Relaxed structures from a DFT study of these cases:
- an O vacancy with added F near the interface of amorphous SiO2 on β-Ga2O3(-201)
- an O vacancy near the interface of amorphous SiO2 on β-Ga2O3(-201)

They can include metastable forms and reference structures, such as a clean host or a free molecule. Learned potentials proposed many of the starting structures, and made any amorphous part.

A periodic cell (FGa60O156Si33, charge +1), relaxed in r2SCAN:
250
Lattice="10.5862 0 0 0.3246 10.5813 0 0 0 27.0751" pbc="T T T"
Ga 4.125 6.812 0.284
Ga 8.02 0.573 0.356
Ga 10.291 2.866 0.61
Ga 1.786 4.742 0.665
O 9.805 1.086 0.831
O 3.537 5.145 0.842
O 5.85 7.152 0.883
O 8.081 9.374 0.883
O 9.004 6.521 1.042
O 1.444 3.017 1.123
O 2.082 0.313 1.212
O 10.787 8.863 1.247
Ga 6.407 8.818 1.283
O 6.974 1.616 1.407
O 6.324 4.458 1.431
O 3.069 7.975 1.372
O 4.138 2.36 1.458
O 5.165 10.087 1.506
O 9.106 3.831 1.566
O 0.868 5.948 1.686
Ga 4.586 4.068 2.191
Ga 9.072 8.419 2.24
Ga 0.181 0.055 2.253
Ga 5.341 1.195 2.313
Ga 7.471 3.219 2.282
Ga 6.613 6.084 2.301
Ga 2.497 2.072 2.389
Ga 1.521 7.513 2.411
Ga 3.555 9.583 2.391
Ga 9.734 5.428 2.516
O 7.235 7.971 2.958
O 0.82 1.488 3.315
O 1.738 9.276 3.301
O 9.562 10.012 3.259
O 3.501 0.713 3.431
O 5.814 2.867 3.425
O 3.017 3.642 3.411
O 7.989 5.288 3.419
O 5.117 5.648 3.38
O 10.068 7.253 3.411
O 6.382 0.087 3.625
O 8.561 2.251 3.657
O 0.157 4.358 3.746
O 4.565 8.512 3.676
O 2.347 6.509 3.796
Ga 8.061 0.571 4.128
Ga 10.263 2.651 4.192
Ga 1.879 4.784 4.24
Ga 6.229 9.02 4.22
Ga 4.08 6.838 4.255
Ga 5.602 3.093 5.223
Ga 7.811 5.164 5.245
Ga 1.595 9.373 5.176
Ga 3.396 0.92 5.266
Ga 9.975 7.271 5.266
O 5.086 1.409 5.773
O 7.31 3.511 5.824
O 3.255 9.8 5.802
O 9.47 5.623 5.903
O 1.048 7.756 5.862
O 0.153 0.032 5.98
O 7.923 0.608 6.037
O 6.583 6.317 5.996
O 8.779 8.456 6.048
O 2.283 2.126 6.092
O 10.119 2.781 6.074
O 4.45 4.223 6.095
O 1.7 4.891 6.109
O 3.88 6.998 6.106
O 6.133 9.133 6.069
Ga 9.541 10.019 6.926
Ga 6.067 0.394 6.981
Ga 8.347 2.44 7.028
Ga 7.214 7.781 7.005
Ga 0.761 1.546 7.121
Ga 10.535 4.522 7.101
Ga 5.06 5.724 7.136
Ga 2.1 6.635 7.075
Ga 4.244 8.754 7.071
Ga 2.937 3.618 7.156
O 6.793 1.871 8.007
O 4.869 10.322 7.974
O 9.531 1.185 8.061
O 3.286 5.386 8.124
O 0.543 6.071 8.132
O 5.483 7.528 8.066
O 2.707 8.171 8.116
F 7.649 9.627 8.131
O 1.129 3.299 8.16
O 8.971 3.918 8.182
O 8.237 6.808 8.304
O 10.42 8.962 8.252
O 1.779 0.471 8.362
O 3.963 2.552 8.429
O 6.099 4.645 8.372
Ga 9.942 7.276 8.82
Ga 7.779 5.119 8.909
Ga 1.541 9.382 8.862
Ga 5.654 2.946 9.049
Ga 3.49 0.859 9.059
O 5.853 0.653 9.908
Ga 9.323 1.399 9.905
Ga 5.209 7.744 9.916
Ga 0.953 3.444 10.028
Ga 3.099 5.557 9.968
Ga 7.43 9.838 10.09
O 4.79 6.034 10.44
O 6.943 8.136 10.386
O 9.136 10.293 10.37
O 0.402 1.791 10.557
O 2.621 3.909 10.615
O 2.003 6.813 10.745
O 9.788 7.348 10.681
O 4.172 9.008 10.693
O 1.299 9.453 10.699
O 7.643 5.225 10.791
O 3.177 1.157 10.88
O 5.597 3.247 10.928
O 10.357 4.618 10.897
O 8.31 2.327 11.273
O 6.002 0.371 11.36
Ga 7.945 7.07 11.613
Ga 10.195 9.194 11.611
Ga 0.482 6.217 11.691
Ga 2.685 8.404 11.724
Ga 5.669 5.003 11.772
Ga 1.433 0.734 11.891
Ga 8.793 4.165 11.941
Ga 3.473 2.879 12.056
Ga 4.535 10.553 12.262
Ga 6.326 2.062 12.363
O 8.551 8.745 12.409
O 10.327 0.195 12.63
O 6.338 6.525 12.612
O 4.16 4.505 12.848
O 0.645 7.886 12.827
O 2.825 10.015 12.761
Ga 9.089 1.453 12.919
O 1.851 2.346 12.92
O 8.94 5.986 12.947
O 4.618 1.708 13.017
O 1.402 5.189 13.005
O 3.635 7.337 12.994
O 9.645 3.155 13.348
O 6.929 3.682 13.271
O 5.647 9.445 13.36
O 7.465 0.811 13.481
Ga 3.054 5.761 13.647
Ga 7.462 9.557 13.626
Ga 5.366 7.657 13.744
Ga 0.8 3.589 13.757
Si 8.41 6.588 14.441
Si 0.546 7.908 14.466
O 7.382 7.864 14.528
Si 6.97 3.892 14.93
O 0.854 9.404 14.939
O 1.661 6.872 15.04
O 9.773 7.242 15.057
O 7.786 5.282 15.194
O 4.801 7.212 15.406
O 0.69 4.235 15.46
O 9.23 0.385 15.632
O 7.65 2.581 15.6
O 5.475 4.002 15.566
O 3.108 5.166 15.677
Si 1.476 5.524 15.974
Si 0.464 10.444 16.11
O 1.113 1.153 16.304
Si 8.088 1.26 16.424
O 3.191 2.793 16.419
Si 4.132 4.097 16.444
Si 4.825 8.025 16.766
O 3.88 9.369 16.832
O 6.828 0.346 16.884
O 6.356 8.475 17.132
Si 2.087 2.007 17.309
O 0.923 5.995 17.382
O 0.501 9.533 17.432
O 8.896 1.69 17.745
O 4.41 4.564 17.971
O 4.215 7.137 17.993
Si 6.728 9.785 17.998
O 2.999 1.055 18.214
O 8.101 4.139 18.168
O 1.266 2.961 18.334
Si 3.787 10.109 18.289
O 9.105 6.441 18.697
Si 4.833 5.905 18.823
O 6.438 6.102 18.776
Si 10.725 6.294 18.775
O 5.341 10.122 18.822
Si 8.433 2.727 18.877
Si 0.976 9.213 18.949
O 7.979 9.524 19.001
Si 7.872 5.461 19.085
O 2.567 9.438 19.144
O 0.714 7.674 19.332
O 7.047 2.215 19.551
Si 0.596 3.457 19.74
O 0.506 5.069 19.741
O 10.533 10.123 19.826
O 9.691 2.837 19.88
O 4.284 5.913 20.34
Si 8.986 9.804 20.254
O 7.862 4.973 20.626
Si 6.918 1.563 21.041
O 8.076 0.455 21.094
O 1.397 3.071 21.063
O 5.462 0.897 21.25
O 9.093 8.558 21.288
O 3.297 10.304 21.712
Si 4.377 5.6 21.946
Si 7.279 4.352 22.012
O 7.307 2.734 22.078
Si 4.125 0.828 22.156
O 3.533 2.311 22.2
O 5.717 4.726 22.169
Si 2.326 3.352 22.352
O 3.014 4.813 22.356
O 0.882 8.797 22.52
Si 9.821 8.66 22.741
Si 2.158 9.787 22.809
O 4.516 6.894 22.915
O 8.262 4.924 23.149
O 1.178 0.588 23.305
O 9.275 10.012 23.472
O 9.32 7.351 23.559
O 4.574 0.497 23.672
O 1.451 3.107 23.723
O 3.066 9.195 24.006
Si 8.271 6.222 24.11
O 6.736 6.645 24.25
Si 0.909 1.728 24.39
Si 5.223 7.177 24.378
Si 4.406 9.893 24.634
O 9.916 1.605 24.746
O 5.52 8.753 24.685
Si 8.998 0.235 24.87
O 7.676 0.698 25.647
O 8.73 5.788 25.585
O 4.281 6.639 25.564
O 1.651 1.43 25.82
O 9.94 9.683 25.883
O 4.083 10.491 26.108
O 0.258 7.207 26.289
O 1.82 9.361 26.317
Si 2.259 0.166 26.65
O 0.145 4.613 26.692
Si 9.806 6.022 26.737
Si 0.387 8.762 26.665

A periodic cell (FGa60O156Si33, charge -1), relaxed in r2SCAN:
250
Lattice="10.5862 0 0 0.3246 10.5813 0 0 0 27.0751" pbc="T T T"
Ga 4.1 6.843 0.313
Ga 7.987 0.609 0.371
Ga 10.254 2.906 0.653
Ga 1.77 4.77 0.689
O 9.782 1.118 0.809
O 3.521 5.17 0.839
O 5.827 7.196 0.888
O 8.047 9.404 0.865
O 8.986 6.575 1.031
O 1.425 3.033 1.1
O 2.051 0.335 1.193
O 10.772 8.896 1.231
Ga 6.376 8.864 1.335
O 6.923 1.665 1.38
O 3.025 8.011 1.365
O 4.115 2.395 1.476
O 9.052 3.894 1.547
O 6.288 4.487 1.46
O 5.122 10.129 1.496
O 0.831 5.996 1.658
Ga 9.043 8.45 2.234
Ga 0.163 0.081 2.26
Ga 5.314 1.227 2.347
Ga 7.432 3.245 2.311
Ga 4.569 4.088 2.259
Ga 6.579 6.122 2.317
Ga 2.47 2.104 2.393
Ga 1.476 7.549 2.436
Ga 3.523 9.61 2.406
Ga 9.697 5.478 2.529
O 7.209 8.005 2.957
O 9.541 10.039 3.219
O 0.788 1.532 3.291
O 1.709 9.31 3.315
O 3.447 0.731 3.418
O 2.97 3.682 3.399
O 7.969 5.367 3.416
O 5.081 5.694 3.384
O 10.065 7.299 3.401
O 5.787 2.873 3.471
O 6.396 0.069 3.562
O 8.566 2.247 3.576
O 0.141 4.382 3.703
O 4.549 8.535 3.653
O 2.332 6.527 3.772
Ga 8.055 0.587 4.126
Ga 10.228 2.688 4.191
Ga 1.844 4.819 4.25
Ga 4.049 6.88 4.276
Ga 6.202 9.047 4.255
Ga 1.537 9.407 5.221
Ga 3.339 0.928 5.263
Ga 5.649 3.019 5.344
Ga 7.78 5.285 5.262
Ga 9.941 7.336 5.282
O 5.054 1.301 5.683
O 7.378 3.583 5.698
O 1.042 7.753 5.841
O 3.211 9.817 5.831
O 9.479 5.663 5.872
O 0.058 0.036 5.973
O 7.91 0.697 5.979
O 10.099 2.829 6.049
O 6.578 6.445 6.013
O 8.721 8.517 5.978
O 2.233 2.144 6.079
O 4.467 4.224 6.105
O 1.685 4.914 6.105
O 3.848 7.023 6.113
O 6.007 9.161 6.069
Ga 6.056 0.361 7.025
Ga 8.297 2.476 6.998
Ga 9.388 10.063 7.024
Ga 0.674 1.556 7.093
Ga 2.894 3.663 7.126
Ga 10.497 4.55 7.112
Ga 5.06 5.792 7.103
Ga 2.08 6.665 7.102
Ga 7.201 7.943 7.119
Ga 4.223 8.809 7.138
O 6.484 2.142 7.571
O 9.52 1.218 8.029
O 3.275 5.416 8.124
O 0.529 6.083 8.135
O 5.445 7.567 8.099
O 2.673 8.205 8.118
O 7.597 9.713 8.05
O 4.853 10.381 8.106
O 1.088 3.322 8.162
O 8.928 3.943 8.15
O 10.415 8.947 8.223
O 1.702 0.482 8.319
O 6.101 4.768 8.346
O 8.257 6.815 8.287
O 3.884 2.629 8.414
Ga 9.937 7.292 8.845
Ga 5.611 3.068 8.914
Ga 7.786 5.153 8.934
Ga 1.498 9.399 8.874
Ga 3.366 0.95 8.986
F 7.444 1.403 9.499
Ga 9.264 1.324 9.937
Ga 7.455 9.896 9.942
Ga 0.931 3.405 10.047
Ga 3.138 5.514 9.981
Ga 5.303 7.677 9.976
O 7.032 8.112 10.382
O 9.221 10.168 10.417
O 4.83 5.967 10.479
O 0.365 1.752 10.565
O 2.612 3.877 10.628
O 9.829 7.286 10.702
O 4.194 8.899 10.709
O 1.333 9.414 10.712
O 3.139 1.142 10.804
O 5.651 3.204 10.79
O 7.673 5.19 10.812
O 2.035 6.75 10.787
O 5.963 0.216 11.023
O 10.354 4.547 10.987
O 8.361 2.296 11.501
Ga 7.984 7.051 11.611
Ga 10.227 9.17 11.648
Ga 0.497 6.162 11.703
Ga 2.704 8.362 11.747
Ga 5.777 4.909 11.786
Ga 1.474 0.693 11.897
Ga 6.452 1.804 11.974
Ga 3.552 2.784 11.998
Ga 4.668 10.433 12.036
Ga 8.777 4.122 12.087
O 8.654 8.63 12.514
O 6.366 6.493 12.617
O 10.395 0.164 12.69
O 2.931 10 12.71
O 4.776 1.615 12.811
O 4.221 4.409 12.818
O 0.705 7.854 12.846
O 1.934 2.303 12.931
Ga 9.142 1.405 13.044
O 8.975 5.949 12.981
O 3.652 7.287 13.033
O 1.421 5.158 13.056
O 6.977 3.757 13.216
O 5.661 9.379 13.318
O 7.491 0.728 13.465
O 9.708 3.108 13.5
Ga 3.115 5.666 13.555
Ga 7.461 9.508 13.561
Ga 5.393 7.616 13.746
Ga 0.872 3.527 13.781
Si 8.425 6.588 14.449
Si 0.57 7.892 14.477
O 7.377 7.837 14.565
Si 6.999 3.905 14.859
O 0.889 9.391 14.959
O 1.675 6.883 15.093
O 9.787 7.248 15.073
O 7.821 5.276 15.223
O 4.832 7.218 15.435
O 5.512 4.001 15.537
O 0.787 4.186 15.502
O 9.273 0.413 15.626
O 7.657 2.582 15.556
O 3.163 5.17 15.666
Si 1.532 5.514 15.967
Si 0.501 10.457 16.094
O 1.155 1.165 16.292
Si 8.103 1.28 16.383
O 3.254 2.797 16.447
Si 4.186 4.113 16.422
Si 4.849 8.045 16.771
O 3.906 9.394 16.844
O 6.854 0.366 16.885
O 6.374 8.495 17.165
Si 2.115 2.029 17.298
O 0.978 5.958 17.399
O 0.522 9.581 17.445
O 8.898 1.719 17.719
O 4.474 4.59 17.955
O 4.237 7.172 18.017
Si 6.748 9.817 17.998
O 2.993 1.07 18.236
O 8.091 4.16 18.173
O 1.284 2.978 18.328
Si 3.808 10.131 18.295
O 9.139 6.446 18.692
Si 4.862 5.929 18.816
O 6.466 6.146 18.809
Si 10.762 6.294 18.761
O 5.364 10.168 18.829
Si 8.437 2.741 18.857
Si 1.003 9.227 18.946
O 7.999 9.556 19.01
Si 7.895 5.484 19.088
O 2.594 9.444 19.154
O 0.737 7.684 19.315
O 7.059 2.224 19.552
Si 0.606 3.469 19.725
O 0.52 5.082 19.759
O 10.564 10.127 19.843
O 9.699 2.852 19.859
O 4.299 5.916 20.334
Si 9.011 9.823 20.255
O 7.892 4.997 20.633
Si 6.944 1.577 21.043
O 8.112 0.481 21.097
O 1.4 3.071 21.052
O 5.495 0.902 21.274
O 9.098 8.577 21.29
O 3.315 10.312 21.705
Si 4.389 5.607 21.938
Si 7.299 4.373 22.011
O 7.329 2.754 22.077
Si 4.138 0.84 22.154
O 3.547 2.324 22.167
O 5.732 4.736 22.163
Si 2.334 3.357 22.334
O 3.025 4.817 22.34
O 0.883 8.813 22.521
Si 9.819 8.681 22.747
Si 2.163 9.803 22.799
O 4.516 6.894 22.916
O 8.27 4.941 23.159
O 1.189 0.612 23.273
O 9.271 10.032 23.471
O 9.316 7.369 23.555
O 4.556 0.53 23.682
O 1.464 3.117 23.706
O 3.069 9.207 23.993
Si 8.272 6.241 24.124
O 6.732 6.655 24.244
Si 0.919 1.739 24.378
Si 5.221 7.196 24.382
O 5.53 8.779 24.636
Si 4.404 9.908 24.632
O 9.927 1.615 24.721
Si 8.996 0.256 24.876
O 7.678 0.734 25.642
O 8.727 5.815 25.594
O 4.28 6.69 25.576
O 1.679 1.437 25.788
O 9.931 9.696 25.87
O 4.08 10.485 26.107
O 0.249 7.234 26.268
O 1.806 9.383 26.284
Si 2.254 0.175 26.648
O 10.718 4.64 26.692
Si 0.38 8.783 26.664
Si 9.807 6.051 26.755

A periodic cell (FGa60O156Si33, net moment 1 μB), relaxed in r2SCAN:
250
Lattice="10.5862 0 0 0.3246 10.5813 0 0 0 27.0751" pbc="T T T"
Ga 4.117 6.798 0.303
Ga 8.011 0.546 0.36
Ga 10.272 2.851 0.615
Ga 1.781 4.714 0.668
O 9.796 1.067 0.823
O 3.535 5.116 0.821
O 5.841 7.125 0.905
O 8.067 9.345 0.869
O 9.008 6.513 1.031
O 1.431 2.987 1.111
O 2.078 0.288 1.209
O 10.791 8.855 1.233
Ga 6.4 8.79 1.327
O 6.948 1.589 1.39
O 4.12 2.322 1.436
O 6.308 4.431 1.442
O 3.046 7.952 1.376
O 9.076 3.824 1.543
O 5.147 10.053 1.503
O 0.859 5.927 1.668
Ga 0.18 0.02 2.248
Ga 4.573 4.029 2.187
Ga 9.065 8.397 2.225
Ga 5.322 1.157 2.315
Ga 7.451 3.187 2.28
Ga 6.594 6.054 2.329
Ga 2.489 2.035 2.378
Ga 1.499 7.485 2.434
Ga 3.55 9.542 2.415
Ga 9.714 5.408 2.518
O 7.234 7.948 2.965
O 9.556 9.99 3.239
O 0.82 1.449 3.303
O 1.734 9.254 3.321
O 3.507 0.681 3.429
O 5.771 2.809 3.411
O 3.009 3.609 3.389
O 7.979 5.284 3.428
O 5.099 5.613 3.395
O 10.093 7.245 3.372
O 6.389 0.031 3.618
O 8.552 2.217 3.606
O 0.167 4.307 3.696
O 4.571 8.47 3.673
O 2.351 6.468 3.784
Ga 8.059 0.544 4.126
Ga 10.249 2.613 4.156
Ga 1.875 4.75 4.223
Ga 4.074 6.808 4.288
Ga 6.231 8.976 4.266
Ga 5.543 3.042 5.214
Ga 9.963 7.268 5.233
Ga 1.566 9.359 5.214
Ga 3.437 0.872 5.27
Ga 7.785 5.194 5.284
O 7.254 3.498 5.718
O 5.115 1.34 5.81
O 9.512 5.593 5.784
O 1.04 7.717 5.84
O 3.231 9.789 5.837
O 8.704 8.406 5.947
O 7.973 0.652 6.019
O 10.126 2.675 6.026
O 6.582 6.359 6.033
O 0.401 10.539 6.042
O 2.319 2.111 6.054
O 4.44 4.218 6.087
O 1.704 4.858 6.087
O 3.857 6.98 6.126
O 6.026 9.105 6.087
Ga 8.23 2.435 6.925
Ga 0.786 1.518 7.004
Ga 10.567 4.515 7.02
Ga 9.377 9.888 6.95
Ga 6.068 0.276 7.086
Ga 2.091 6.632 7.097
Ga 4.226 8.744 7.13
Ga 2.93 3.628 7.156
Ga 5.078 5.723 7.151
Ga 7.198 7.827 7.155
O 8.896 4.024 7.773
O 6.742 1.798 8.014
F 9.528 1.168 8.098
O 1.082 3.267 8.143
O 3.275 5.377 8.134
O 0.534 6.039 8.111
O 5.439 7.5 8.112
O 2.655 8.182 8.11
O 7.631 9.616 8.051
O 4.842 10.307 8.114
O 10.376 8.901 8.234
O 1.69 0.471 8.309
O 8.241 6.695 8.334
O 3.961 2.567 8.395
O 6.127 4.646 8.352
Ga 9.919 7.216 8.844
Ga 1.469 9.38 8.851
Ga 3.375 0.913 8.981
Ga 5.674 2.975 9.007
Ga 7.823 4.972 9.017
O 8.35 3.092 9.599
Ga 7.418 9.834 9.934
Ga 0.901 3.437 10.044
Ga 3.108 5.521 9.996
Ga 5.254 7.664 9.985
Ga 9.187 1.534 10.159
O 9.132 10.345 10.334
O 6.978 8.108 10.388
O 4.802 5.959 10.487
O 0.364 1.779 10.577
O 2.593 3.873 10.607
O 9.798 7.329 10.697
O 4.144 8.917 10.678
O 1.264 9.44 10.683
O 5.972 0.379 10.831
O 3.126 1.144 10.789
O 1.987 6.769 10.761
O 5.6 3.209 10.872
O 7.633 5.245 10.892
O 10.321 4.577 11.004
Ga 7.944 7.064 11.633
Ga 10.161 9.24 11.584
O 8.23 2.22 11.706
Ga 0.455 6.202 11.724
Ga 2.632 8.383 11.735
Ga 5.75 4.934 11.832
Ga 1.427 0.733 11.913
Ga 3.538 2.804 11.993
Ga 4.614 10.449 11.953
Ga 6.39 1.802 12.076
Ga 8.725 4.138 12.133
O 8.587 8.712 12.431
O 6.32 6.531 12.644
O 10.316 0.203 12.662
O 2.88 10.018 12.679
O 4.716 1.574 12.821
O 4.184 4.42 12.842
O 0.673 7.904 12.835
O 1.915 2.327 12.928
O 1.401 5.183 13.045
O 8.964 6.003 13.013
O 3.596 7.303 13.002
O 5.652 9.386 13.175
Ga 9.088 1.382 13.28
O 6.953 3.827 13.273
O 9.694 3.123 13.515
O 7.405 0.717 13.603
Ga 3.085 5.688 13.582
Ga 7.427 9.504 13.592
Ga 5.315 7.664 13.71
Ga 0.859 3.559 13.783
Si 8.424 6.643 14.481
Si 0.565 7.953 14.469
O 7.367 7.885 14.565
Si 6.992 3.98 14.913
O 0.896 9.454 14.945
O 1.653 6.921 15.075
O 9.776 7.34 15.082
O 7.829 5.342 15.272
O 4.799 7.296 15.41
O 0.774 4.229 15.495
O 9.311 0.54 15.563
O 7.652 2.643 15.58
O 5.507 4.077 15.576
O 3.148 5.224 15.668
Si 1.512 5.559 15.967
Si 0.518 10.52 16.088
O 1.182 1.21 16.302
Si 8.107 1.33 16.389
O 3.247 2.851 16.443
Si 4.167 4.171 16.444
Si 4.84 8.096 16.764
O 3.905 9.449 16.836
O 6.887 0.379 16.875
O 6.372 8.527 17.147
Si 2.129 2.078 17.318
O 0.957 5.999 17.394
O 0.478 9.642 17.433
O 8.917 1.746 17.718
O 4.433 4.64 17.977
O 4.233 7.217 18.008
Si 6.757 9.839 17.996
O 3.026 1.128 18.246
O 8.075 4.175 18.171
O 1.29 3.018 18.343
Si 3.812 10.18 18.292
O 9.124 6.466 18.689
Si 4.847 5.979 18.827
O 6.454 6.172 18.803
Si 10.747 6.331 18.762
O 5.371 10.195 18.82
Si 8.441 2.764 18.861
Si 0.984 9.277 18.93
O 8 9.568 19.01
Si 7.88 5.503 19.083
O 2.575 9.501 19.125
O 0.721 7.732 19.29
O 7.07 2.22 19.545
Si 0.606 3.511 19.74
O 0.522 5.125 19.762
O 10.554 10.166 19.843
O 9.7 2.889 19.862
O 4.288 5.967 20.345
Si 9.007 9.836 20.262
O 7.88 5.011 20.624
Si 6.938 1.583 21.04
O 8.096 0.479 21.116
O 1.387 3.11 21.073
O 5.485 0.915 21.263
O 9.113 8.578 21.282
O 3.32 10.313 21.705
Si 4.385 5.628 21.943
Si 7.291 4.382 22.001
O 7.319 2.765 22.068
Si 4.137 0.848 22.152
O 3.537 2.328 22.169
O 5.727 4.751 22.155
Si 2.334 3.37 22.35
O 3.029 4.83 22.355
O 0.903 8.804 22.514
Si 9.84 8.671 22.737
Si 2.175 9.799 22.8
O 4.525 6.91 22.924
O 8.271 4.942 23.146
O 1.192 0.603 23.282
O 9.3 10.023 23.468
O 9.335 7.362 23.55
O 4.565 0.534 23.679
O 1.477 3.111 23.73
O 3.081 9.212 23.999
Si 8.286 6.237 24.112
O 6.751 6.661 24.251
Si 0.933 1.728 24.39
Si 5.238 7.198 24.383
Si 4.42 9.911 24.631
O 5.543 8.78 24.651
O 9.941 1.602 24.75
Si 9.02 0.232 24.875
O 7.695 0.691 25.644
O 8.746 5.794 25.578
O 4.299 6.676 25.575
O 1.682 1.412 25.808
O 9.958 9.667 25.871
O 4.101 10.48 26.112
O 0.275 7.194 26.28
O 1.836 9.348 26.303
Si 2.275 0.149 26.653
O 0.144 4.593 26.681
Si 9.822 6.011 26.74
Si 0.404 8.748 26.66
